Calculated properties

- bimolecular gas-phase insertion step SiCl2 + TiF4 → Ti(SiCl2F)F3: PW6B95-D3(BJ)//ωB97X-D3(BJ) (remark: the same calculation in ωB97M-V missed its lab check on transition metals' reaction enthalpies) ΔrH(298 K) -82.0 kJ mol⁻¹